We ran LAK on r2SCAN geometries on an O atom (bonded to 3 In; 3.14 Å from the defect) at an O vacancy (charge +2; the missing O was bonded to 2 In and 2 Zn; nearest metals In at 2.1 Å, In at 2.2 Å, Zn at 2.4 Å, Zn at 2.7 Å and Zn at 3.3 Å) in amorphous In-Zn oxide (In:Zn = 1:1) (remark: such values missed their lab check; a learned potential made the glass; the sign means little, as η is near 1) and found that its ¹⁷O C_Q is 3.28 MHz.
When the substitutional-interstitial Mn-O pair (Mn on the Ru site) in ruthenium metal [P63/mmc] (supercell of 96 sites, pair distance 2.81 Å, 3 shared host neighbours, O with 4 neighbouring Ru) is calculated with RPBE on rescaled r2SCAN geometries (remark: not checked against measurements; the functionals find different magnetic states; may not be converged with the k-mesh), the binding energy E_b (positive values indicate an attractive interaction) is -0.013 eV.
When the reaction C2H5* → C2H5(g) (desorption of a radical) at a surface Al atom on otherwise bare AlSb(110) (with a bare neighbouring Sb atom, 1.61 nm² surface cell) is calculated with rev-vdW-DF2//r2SCAN+rVV10 (remark: not checked against measurements), the calculated desorption energy is 1.61 eV.
We ran r2SCAN+rVV10 on layered hexagonal phase of AlN containing zinc at 16.7% and silicon at 16.7% of the cation sites, constrained to stay flat (pinned to the wurtzite polymorph's (0001) surface mesh, biaxial in-plane strain of -1%, cation disorder from a single Al32Zn8Si8N48 SQS) and found that its V per cation is 19.41 Å3, its lattice constant ratio (c/a) is 1.554 and its in-plane film stress, averaged over the two in-plane directions (tensile > 0) is -30.2 GPa.
We ran HSE06 on r2SCAN geometries on a Ga atom (neighbours O at 1.86, 1.87, 1.96 and 2.18 Å; H at 1.55 Å; nearest metal Ga at 2.77 Å; 1.55 Å from the defect) at interstitial H (charge -1; as H on metal; nearest metals Ga at 1.6 Å, Ga at 2.1 Å, Ga at 2.5 Å, Ga at 3.0 Å and Ga at 3.7 Å) in amorphous Ga-Zn mixed oxide with a molar Ga-to-Zn ratio of 5:1 (remark: such values missed their lab check; a learned potential made the glass; usually not the lowest form at this charge; includes a lasting rearrangement of the glass) and found that its ⁷¹Ga C_Q is -26.7 MHz and its EFG asymmetry parameter η is 0.36.
When a complex of an Al substitutional on Ge and an Al substitutional on Ge (Al_Ge–Al_Ge) in hexagonal germania (charge -1, spin 1/2, about C1 symmetry, nucleus: Al with 4 O at 1.72 to 1.83 Å, part of the defect, 1.83 Å from the atom with the most spin, mean of 2 alike) is calculated with HSE06, the ²⁷Al nuclear quadrupole coupling constant (NQCC) is 10.1 MHz, the EFG asymmetry parameter η is 0.34, the spin density integrated over the atom's Voronoi cell is -0.005 electrons, the l = 0 projected spin population in the atom's PAW sphere is -0.003 electrons and the net p-electron spin within the atom's projector augmented-wave sphere is -0.006 electrons.
We ran ωB97M-V/SMD//B3LYP-D4 on the second intermediate in the aqueous cleavage of the Si-Si bond of Si(SiH3)(OH)2-SiH3 (a cluster model of silicon) by HF (6 further explicit waters, etchant at 1 mol/L, associative path; at this point: with the bond broken and a new group on the center) and found that its net atomic charge of the silicon centre from intrinsic atomic orbitals is 1.58 e, its net atomic charge of the leaving Si from IAO population analysis is -0.22 e and its WBI(Si–F, new bond) is 0.61.
We ran r2SCAN+rVV10 on the etch step *TaF2 + *F → TaF3(g) (the Ta is an adatom, and takes F from the terrace) on Ta(110) with its terrace covered by 0.8 F per nm² (in-plane supercell area: 1.23 nm2) (remark: not checked against measurements; a structure isn't fully relaxed) and found that its overall barrier including desorption (largest rise from any state to a later one) is 4.73 eV.
We ran HSE06+rVV10 on r2SCAN+rVV10 geometries on Mn on free-standing pristine 1L 1H-WSe2 under +4% biaxial strain (tensile) (remark: the same calculation in r2SCAN+rVV10 missed its lab check) and found that its binding strength at the deepest site, measured from the isolated atom (positive if bound) is 0.72 eV and its transition-state energy relative to the isolated atom, for passage through the sheet is 0.20 eV.
When a C atom (in a molecule with no bond to the surface; bonded to O and 3 C) of intact adsorbed tBuOH on α-cristobalite SiO2(101) surface with 4.9 single silanol groups per nm² (surface coverage 0.61 nm⁻²) is calculated with r2SCAN+rVV10, the carbon–oxygen bond length is 1.46 Å, the interatomic distance between bonded C atoms is 1.52 Å and the height relative to the topmost heavy atom of the surface before adsorption is 2.3 Å.
We ran one-shot HSE06 on r2SCAN+rVV10 orbitals and geometries on a T-phase (P42/nmc) Hf0.5Zr0.5O2 (001) film with 2 layers of metal ions and vacuum on both sides (indexing cell: 3.6 × 3.6 × 5.2 Å, cation order: alternating Hf/Zr planes, H2O coverage: 2 per 26 Å² cell on each face) (remark: not checked against measurements; it may have no barrier to the lower form; the bare film was held to its symmetry; sensitive to the arrangement of H; only metastable) and found that its ionisation potential shift relative to the clean slab (measured from the bulk valence band maximum, averaged over the two faces) is -1.78 eV.
When P on Si's site next to a vacancy of Zr in ZrSiO4 [I41/amd] (charge -3, atom: O with 1 P at 1.50 Å and 1 Zr at 2.10 Å, 1.5 Å from the defect) is calculated with r2SCAN ΔSCF (remark: such values missed their lab check), the binding-energy shift of the O 1s photoemission peak from its position in the defect-free material is -0.51 eV, the O 1s initial-state CLS vs. defect-free bulk is -0.84 eV and the final-state relaxation contribution to the O 1s BE shift from the perfect-lattice value is 0.33 eV.
When a complex of a H interstitial and a Mn substitutional on Ga (H_i–Mn_Ga) in wurtzite gallium(III) nitride (charge +1, spin 2, about Cs symmetry, nucleus: Mn with 4 N at 1.89 to 2.43 Å, 1 H at 1.94 Å and 2 Ga at 2.72 Å, part of the defect and with the most spin) is calculated with HSE06 (remark: transition-metal guests' couplings missed their lab check; the orbital term is left out, and may be large), the principal value of A(⁵⁵Mn) with the smallest absolute value is -0.17 MHz, the ⁵⁵Mn principal hyperfine coupling constant of intermediate magnitude is 8.40 MHz, the ⁵⁵Mn hyperfine matrix eigenvalue with the largest absolute value is 67.5 MHz and the core-polarization contribution to the ⁵⁵Mn isotropic hyperfine constant is -228 MHz.
We ran transition-state theory on r2SCAN+rVV10 on a single Ga atom adsorbed on Ir(100) (remark: this method missed its lab check on barriers) and found that its Γ_hop per path in the easiest direction at 25 °C is 0.0031 s⁻¹, its Γ_hop per path in the easiest direction at 100 °C is 3.7 s⁻¹, its Γ_hop per path in the easiest direction at 250 °C is 12000 s⁻¹ and its Γ_hop per path in the easiest direction at 400 °C is 1.1e+06 s⁻¹.
When interstitial hydrogen in amorphous indium silicon zinc oxide (In:Si:Zn = 3:1:2) is calculated with HSE06 (relaxed in HSE06) (remark: a learned potential made the glass; not checked against measurements; in r2SCAN it would probably ionise first at some sites; a larger cell would probably lower r2SCAN's barrier at some sites), the standard deviation among sites of the lowest single-hop barrier for hydrogen hopping from a metal to a hydroxyl, charge state -1 is 0.36 eV.
When P trapped at a vacancy of Ni in NiSi [Pnma] is calculated with RPBE on rescaled r2SCAN geometries (remark: not checked against measurements; the lowest interstitial has a host atom off its site, which may take a high barrier to reach; in the undisturbed crystal it would dissolve less, bind to vacancies much more strongly and perhaps move faster), the common logarithm of the vacancy content per matrix atom that puts half of the P in P–vacancy complexes at 100 °C is -23.9, the common logarithm of the vacancy content per matrix atom that puts half of the P in P–vacancy complexes at 400 °C is -13.3 and the common logarithm of the vacancy content per matrix atom that puts half of the P in P–vacancy complexes at 800 °C is -8.4.
We ran PBE0-D3(BJ)//ωB97X-D3(BJ) on the gas-phase oxidative addition MoCp2 + GeH4 → MoH(GeH3)Cp2 (remark: the same calculation in ωB97M-V missed its lab check on activation energies; spin-contaminated) and found that its singlet TS enthalpy relative to isolated reactants (T = 298 K) is 24.8 kJ mol⁻¹.
When Ru diffusion along the coincident-site Rh(111)/SiO2(0001) heterointerface (O-terminated α-quartz SiO2) (periodic interface cell with 13:4 surface cells, 13.9° between the lattices, SiO2 strain -1.5% × -1.5%) is calculated with r²SCAN (remark: this method missed its lab check; an idealized interface), the diffusion barrier of the Ru_RhV_Rh pair along [-101] is 2.40 eV, the diffusion barrier of the Ru_RhV_Rh pair along [1-21] is 2.40 eV, the E_m(Ru_i) along [-101], interstitial or interstitialcy is 2.01 eV and the E_m(Ru_i) along [1-21], interstitial or interstitialcy is 2.01 eV.
We ran r2SCAN on r2SCAN+rVV10 geometries on a surface O atom (bonded to H and 2 Al, and to Al of the adsorbate; donating 2 H bonds to O; 0.1 Å above the adsorbate-free surface's top heavy atom) beside the adsorbed product of the step O-AlMe(OiPr)* + H2O2 → O-Al(OMe)(OiPr)* + H2O (earlier: AlMe2(OiPr) monomer binds at O-H and loses Me as CH4) on hydroxylated α-Al2O3(0001) surface with 15.3 bridging OH groups per nm² (surface coverage 0.73 nm⁻²) (remark: the product may have lower forms) and found that its ground-state partial charge on O from Bader analysis is -1.56 e and its O Bader charge (core-hole state, incl. hole charge) is -0.95 e.
When monoclinic (P21/c) Hf0.5Zr0.5O2 with Al on 6.25% of the cation sites and P on 6.25% of the cation sites (stress-free, one quasi-random Hf14Zr14Al2P2O64 cell) is calculated with r2SCAN+rVV10 (remark: a more distorted form of the stress-free monoclinic phase is lower), the effective coordination number of Al is 5.3, the mean interatomic distance from Al to its bonded neighbors is 1.918 Å, the effective coordination number of Hf is 6.4, the mean interatomic distance from Hf to its bonded neighbors is 2.115 Å, the effective coordination number of Zr is 6.5 and the mean interatomic distance from Zr to its bonded neighbors is 2.129 Å.
We ran r2SCAN+rVV10 on a 6-atom Al cluster on bare C54-TiSi2(001) (lowest form found, unreacted with the surface) (remark: this method missed its lab check; a larger cell may hold a lower, longer shape; rests on an intact structure that is metastable against reacting with the surface; the thin slab distorts; the surface is metastable, as it has a lower form) and found that its energy gain per atom on clustering of isolated adatoms (positive if clustering is favourable) is 0.44 eV and its energy cost of splitting off one atom as an isolated adatom is 0.51 eV.
We ran DD-r2SCAN on an Ir substitutional on Zn (Ir_Zn) in zincite (zinc(II) oxide) (total magnetic moment 0 μB for q = +3 and 1 μB for q = +2) and found that its total mass-weighted distortion ΔQ (+3/+2) is 3.28 amu^½ Å and its max. atomic displacement, +3/+2 is 0.21 Å.
We ran PBE0-D3(BJ)//ωB97X-D3(BJ) on the gas-phase dissociative electron attachment e⁻ + ScCp2H → ScCpH⁻ + Cp (remark: not checked against measurements; a ground state's spin is unsure) and found that its 0 K thermochemical limit for the reaction is 3.92 eV.
When a complex of a Si substitutional on Hf and a Mg substitutional on Hf (Si_Hf–Mg_Hf) in polar orthorhombic hafnia [Pca21] (charge -2, C1 symmetry, local vibrational mode: the highest of 2, mainly a stretch of O-Si) is calculated with r²SCAN (remark: the structure may be metastable in r2SCAN), the modal KE fraction (O neighbour, 1.68 Å from defect Si) is 0.69, the kinetic energy distribution (KED) fraction for the Si atom in the defect is 0.18 and the modal KE fraction (O neighbour, 1.95 Å from defect Si) is 0.02.
We ran HSE06 on V_O near the a-SiO2/β-Ga2O3(010) interface (β-Ga2O3 side of interface 1, 3.7 Å deep, site bound to 3 Ga atoms) (remark: one site in one model; this method missed its lab check) and found that its isotropic part of the 69Ga hyperfine tensor at the atom with the largest spin, charge state +1 is 2483.2 MHz.
We ran r2SCAN + harmonic transition-state theory on a single He atom inserted into amorphous Ru50Ta50 (averaged over cells, tunneling neglected) (remark: not checked against measurements; a site's energy may be too low, if the glass itself settled; for H in metallic glasses such barriers are mostly above the measured ones; a learned potential made the glass; may be off by several orders of magnitude) and found that its lg(D/(m²·s⁻¹)) at 25 °C is -30.5, its lg(D/(m²·s⁻¹)) at 100 °C is -25.6 and its lg(D/(m²·s⁻¹)) at 400 °C is -16.9.
We ran r²SCAN on interstitial H in the GeO2/Ge(111) interface region (interface 1, 6.2 Å deep in Ge, 2 bonded Ge neighbours when charged +1, 1 when charged -1) (remark: one site in one model; the same calculation in HSE06 missed its lab check) and found that its (+1/-1) charge transition level above the Ge VBM is 0.16 eV.
When a Re substitutional on Al (Re_Al) in Ti2AlN [P63/mmc] is calculated with r²SCAN (remark: not checked against measurements), the solution energy of Re relative to bulk Re and bulk Al is 1.03 eV.
When an O atom (of a hydroxyl; neighbours Zn at 1.94 Å (which has 4 O), Zn at 2.11 Å (4 O); H at 0.974 Å; 0.97 Å from the defect) at interstitial H (charge -1; as a hydroxyl; nearest metals Zn at 2.4 Å, Ga at 2.6 Å, Zn at 2.6 Å, Ga at 2.6 Å and Zn at 3.0 Å) in amorphous Ga-Zn mixed oxide with a molar Ga-to-Zn ratio of 1:2 is calculated with r2SCAN ΔSCF (remark: a learned potential made the glass; metals trap two of the electrons, and in HSE06 such forms are almost never as stable as charge +1; without the cell's charged background, about 0.2 eV higher per unit of positive charge), the O 1s binding energy relative to the average for oxygen in the defect-free film is 0.07 eV.
We ran r²SCAN on a Ga atom (neighbours O at 1.87, 1.88 and 1.90 Å; H at 1.73 Å; nearest metal Ga at 2.91 Å; 1.66 Å from the defect) at an O vacancy holding one H (charge 0; as H on metal; the missing O was bonded to 2 Ga and 1 Zn; nearest metals Ga at 1.7 Å, Ga at 1.8 Å, Zn at 2.0 Å, Zn at 3.8 Å and In at 3.8 Å) in InGaZnO4 in the amorphous phase (remark: a learned potential made the glass; it may ionize in a larger cell; this form is never the stable one in HSE06) and found that its site-projected s spin magnetisation (PAW sphere) is 0.006 electrons, its α minus β p-electron population in the atom's PAW sphere is 0.022 electrons and its local d spin magnetization in the PAW sphere is 0.018 electrons.
We ran LDA on defective rutile TiO2 with 4 Ti substituted by Sb and 1 additional Ti atom removed in a cell of 12 formula units (lowest arrangement found, stress-free, space group Pmm2, the ideal rutile cell's axes a ≤ b) (remark: the same calculation in r2SCAN+rVV10 missed its lab check; the rutile cell can't hold a distortion that may lower it; the cell is polar, so this may be a frozen ferroelectric's response; undoped rutile TiO2 comes out much too soft) and found that its frequency of the soft mode polarized along a is 57 cm-1, its b-axis soft-mode frequency is 57 cm-1, its soft-mode frequency along the c axis is 88 cm-1, its soft-mode fraction of the ionic dielectric constant along a is 0.40, its b-axis soft-mode contribution normalized to the b-axis ionic dielectric constant is 0.40 and its proportion of the ionic dielectric response along c arising from the soft phonon is 0.68.
When a Pt interstitial (Pt_i) in ferroelectric lithium tantalate [R3c] is calculated with r²SCAN (remark: the guest may have taken a host atom's site), the nearest-neighbour Pt–O distance, charge state +6 is 1.91 Å, the nearest-neighbour Pt–O distance, charge state +5 is 1.94 Å, the nearest-neighbour Pt–O distance, charge state +4 is 2.02 Å and the nearest-neighbour Pt–O distance, charge state +2 is 2.04 Å.